Calculated properties

When a Zn atom (bonded to 4 O; 3.97 Å from the defect) at an O vacancy holding one H (charge +1; as H on metal; the missing O was bonded to 4 Zn; nearest metals Zn at 1.9 Å, Zn at 1.9 Å, Zn at 2.4 Å, Zn at 3.1 Å and Zn at 3.2 Å) in amorphous oxide of In and Zn in the atomic ratio 1:2 is calculated with LAK on r²SCAN geometries (remark: such values missed their lab check; a learned potential made the glass), the ⁶⁷Zn C_Q is 25.4 MHz.
We ran HSE06 on r²SCAN geometries on a Zn atom (bonded to 3 O; to 4 O without the defect; 1.85 Å from the defect) at an O vacancy with one H 2.3 Å away (charge -1; as H on metal; the missing O was bonded to 1 In and 3 Zn; the metals nearest to the vacant site are In at 1.5 Å, Zn at 1.7 Å, Zn at 1.9 Å, Zn at 2.4 Å and Zn at 3.4 Å) in amorphous In-Zn oxide (In:Zn = 1:1) (remark: such values missed their lab check; a learned potential made the glass; it may ionize in a larger cell; metals trap two of the electrons, and in HSE06 such forms are almost never as stable as charge +1) and found that its ⁶⁷Zn C_Q is 22.1 MHz.
When a Zn atom (bonded to 4 O; 3.22 Å from the defect) at interstitial H (charge -1; as a hydroxyl; nearest metals Zn at 2.7 Å, In at 2.7 Å, In at 3.1 Å, Zn at 3.2 Å and Ga at 3.3 Å) in amorphous phase of In-Ga-Zn-O with 1:4:1 cation stoichiometry is calculated with HSE06 on r²SCAN geometries (remark: such values missed their lab check; a learned potential made the glass; metals trap two of the electrons, and in HSE06 such forms are almost never as stable as charge +1), the ⁶⁷Zn C_Q is 17.6 MHz.
We ran r²SCAN on a Zn atom (bonded to 4 O; 3.54 Å from the defect) at an O vacancy (charge +2; the missing O was bonded to 1 Ga and 3 Zn; nearest metals Zn at 2.3 Å, Zn at 2.4 Å, Zn at 2.6 Å, Ga at 3.0 Å and Zn at 3.4 Å) in amorphous phase of In-Ga-Zn-O with 2:1:3 cation stoichiometry (remark: such values missed their lab check; a learned potential made the glass) and found that its ⁶⁷Zn C_Q is 20.0 MHz and its electric field gradient asymmetry parameter is 0.30.
We ran LAK on r²SCAN geometries on a Zn atom (bonded to 4 O; 3.85 Å from the defect) at an O vacancy holding two H (charge 0; as two H on metals; the missing O was bonded to 2 Ga and 1 Zn; nearest metals Ga at 1.8 Å, Ga at 2.1 Å, Zn at 2.1 Å, Ga at 3.5 Å and Zn at 3.7 Å) in amorphous oxide of Ga and Zn in the atomic ratio 1:1 (remark: such values missed their lab check; a learned potential made the glass) and found that its ⁶⁷Zn C_Q is 22.0 MHz.
We ran LAK on r²SCAN geometries on a Zn atom (bonded to 3 O and 1 H; to 5 O without the defect; 1.93 Å from the defect) at an O vacancy holding two H (charge 0; as two H on metals; the missing O was bonded to 2 Ga and 2 Zn; nearest metals Ga at 2.2 Å, Ga at 2.4 Å, Zn at 2.5 Å, Zn at 2.6 Å and Ga at 3.6 Å) in amorphous Ga-Zn oxide (Ga:Zn = 2:1) (remark: such values missed their lab check; a learned potential made the glass) and found that its ⁶⁷Zn C_Q is 30.5 MHz.
We ran HSE06 on r²SCAN geometries on a Zn atom (bonded to 4 O; 3.18 Å from the defect) at an O vacancy holding one H (charge -1; as H on metal; the missing O was bonded to 1 Ga and 2 Zn; nearest metals Zn at 1.3 Å, Zn at 2.0 Å, Ga at 2.7 Å, Ga at 3.2 Å and Ga at 3.4 Å) in amorphous oxide of Ga and Zn in the atomic ratio 1:2 (remark: such values missed their lab check; a learned potential made the glass; metals trap two of the electrons, and in HSE06 such forms are almost never as stable as charge +1; the sign means little, as η is near 1) and found that its ⁶⁷Zn C_Q is -13.3 MHz.
When a Zn atom (bonded to 4 O at 1.95 to 2.05 Å) in amorphous phase of In-Ga-Zn-O with 2:3:1 cation stoichiometry (quenched structure 7, no defects) is calculated with r²SCAN (remark: such values missed their lab check; a learned potential made the glass), the ⁶⁷Zn C_Q is -11.4 MHz and the electric field gradient asymmetry parameter is 0.58.
When a Zn atom (bonded to 4 O at 1.92 to 2.00 Å) in amorphous oxide of Ga and Zn in the atomic ratio 5:1 (quenched structure 5, no defects) is calculated with HSE06 on r²SCAN geometries (remark: such values missed their lab check; a learned potential made the glass; the sign means little, as η is near 1), the ⁶⁷Zn C_Q is -13.5 MHz.
When a Zn atom (bonded to 3 O; to 4 O without the defect; 2.55 Å from the defect) at an O vacancy (charge +2; the missing O was bonded to 4 Zn; nearest metals Zn at 2.1 Å, Zn at 2.6 Å, Zn at 2.7 Å, Zn at 2.8 Å and Zn at 3.4 Å) in amorphous oxide of Ga and Zn in the atomic ratio 1:5 is calculated with r²SCAN (remark: such values missed their lab check; a learned potential made the glass), the ⁶⁷Zn C_Q is 48.1 MHz and the electric field gradient asymmetry parameter is 0.44.
We ran r²SCAN on a Zn atom (with a share of the trapped electrons; neighbours O at 1.97, 2.00 and 2.07 Å; nearest metal Zn at 2.51 Å; 1.81 Å from the defect) at an O vacancy (charge 0; the missing O was bonded to 4 Zn; nearest metals Zn at 1.6 Å, Zn at 1.8 Å, Zn at 1.8 Å, Zn at 2.2 Å and Zn at 2.7 Å) in amorphous In-Zn oxide (In:Zn = 1:5) (remark: such values missed their lab check; a learned potential made the glass; it may ionize in a larger cell) and found that its ⁶⁷Zn C_Q is 10.0 MHz and its electric field gradient asymmetry parameter is 0.56.
We ran LAK on r²SCAN geometries on a Zn atom (bonded to 3 O and 1 H; to 4 O without the defect; 1.65 Å from the defect) at an O vacancy holding one H (charge -1; as H on metal; the missing O was bonded to 2 In and 2 Zn; nearest metals Zn at 1.8 Å, Zn at 2.0 Å, In at 2.1 Å, In at 2.6 Å and Zn at 3.8 Å) in InGaZnO4 in the amorphous phase (remark: such values missed their lab check; a learned potential made the glass; it may ionize in a larger cell; metals trap two of the electrons, and in HSE06 such forms are almost never as stable as charge +1; the sign means little, as η is near 1) and found that its ⁶⁷Zn C_Q is 20.8 MHz.
When a Zn atom (bonded to 3 O; to 4 O without the defect; 1.68 Å from the defect) at an O vacancy with one H 2.1 Å away (charge -1; as H on metal; the missing O was bonded to 2 In and 2 Zn; the metals nearest to the vacant site are Zn at 1.7 Å, In at 2.0 Å, Zn at 2.3 Å, In at 2.6 Å and Zn at 2.6 Å) in amorphous oxide of In and Zn in the atomic ratio 1:3 is calculated with r²SCAN (remark: such values missed their lab check; a learned potential made the glass; it may ionize in a larger cell; metals trap two of the electrons, and in HSE06 such forms are almost never as stable as charge +1), the ⁶⁷Zn C_Q is 15.0 MHz and the electric field gradient asymmetry parameter is 0.59.
We ran HSE06 on r²SCAN geometries on a Zn atom (bonded to 5 O; to 4 O without the defect; 2.23 Å from the defect) at interstitial H (charge -1; as a hydroxyl; nearest metals Zn at 2.2 Å, In at 2.4 Å, Zn at 2.4 Å, Zn at 2.7 Å and Zn at 3.0 Å) in amorphous In-Ga-Zn oxide (In:Ga:Zn = 1:1:2) (remark: such values missed their lab check; a learned potential made the glass; it may ionize in a larger cell; metals trap two of the electrons, and in HSE06 such forms are almost never as stable as charge +1) and found that its ⁶⁷Zn C_Q is -6.3 MHz.
When a Zn atom (with a share of the trapped electrons; neighbours O at 1.91 and 1.91 Å; nearest metal Ga at 2.45 Å; 1.52 Å from the defect) at an O vacancy (charge 0; the missing O was bonded to 1 Ga and 3 Zn; nearest metals Zn at 1.5 Å, Ga at 1.6 Å, Zn at 2.0 Å, Zn at 2.7 Å and Zn at 3.5 Å) in amorphous phase of In-Ga-Zn-O with 1:3:6 cation stoichiometry is calculated with r²SCAN (remark: such values missed their lab check; a learned potential made the glass), the ⁶⁷Zn C_Q is 50.0 MHz and the electric field gradient asymmetry parameter is 0.28.
When a Zn atom (bonded to 4 O; 3.72 Å from the defect) at interstitial H (charge +1; as a hydroxyl; nearest metals In at 2.6 Å, Zn at 2.7 Å, In at 2.8 Å, Zn at 2.9 Å and In at 3.0 Å) in amorphous In-Ga-Zn oxide (In:Ga:Zn = 1:2:1) is calculated with r²SCAN (remark: such values missed their lab check; a learned potential made the glass), the ⁶⁷Zn C_Q is 20.8 MHz and the electric field gradient asymmetry parameter is 0.73.
We ran HSE06 on r²SCAN geometries on a Zn atom (bonded to 4 O; 3.00 Å from the defect) at an O vacancy holding two H (charge 0; as two H on metals; the missing O was bonded to 3 In; nearest metals In at 2.0 Å, In at 2.1 Å, In at 2.2 Å, In at 3.3 Å and Zn at 3.3 Å) in amorphous In-Zn oxide (In:Zn = 5:1) (remark: such values missed their lab check; a learned potential made the glass) and found that its ⁶⁷Zn C_Q is -13.1 MHz.
When a Zn atom (bonded to 4 O at 1.89 to 2.08 Å) in amorphous phase of In-Ga-Zn-O with 5:1:6 cation stoichiometry (quenched structure 6, no defects) is calculated with r²SCAN (remark: such values missed their lab check; a learned potential made the glass), the ⁶⁷Zn C_Q is 17.4 MHz and the electric field gradient asymmetry parameter is 0.86.
When a Zn atom (bonded to 4 O; 3.71 Å from the defect) at an O vacancy with one H 2.4 Å away (charge -1; as H on metal; the missing O was bonded to 2 In, 1 Ga and 1 Zn; the metals nearest to the vacant site are In at 1.5 Å, In at 1.8 Å, Zn at 2.6 Å, Ga at 2.9 Å and Zn at 3.7 Å) in amorphous phase of In-Ga-Zn-O with 5:1:3 cation stoichiometry is calculated with LAK on r²SCAN geometries (remark: such values missed their lab check; a learned potential made the glass; it may ionize in a larger cell; metals trap two of the electrons, and in HSE06 such forms are almost never as stable as charge +1), the ⁶⁷Zn C_Q is -12.8 MHz.
When a Zn atom (bonded to 4 O at 1.93 to 2.04 Å) in amorphous oxide of In and Zn in the atomic ratio 2:1 (quenched structure 8, no defects) is calculated with r²SCAN (remark: such values missed their lab check; a learned potential made the glass), the ⁶⁷Zn C_Q is 32.7 MHz and the electric field gradient asymmetry parameter is 0.57.
We ran r²SCAN on a Zn atom (bonded to 4 O at 1.90 to 2.05 Å) in amorphous phase of In-Ga-Zn-O with 3:2:1 cation stoichiometry (quenched structure 7, no defects) (remark: such values missed their lab check; a learned potential made the glass) and found that its ⁶⁷Zn C_Q is -21.0 MHz and its electric field gradient asymmetry parameter is 0.28.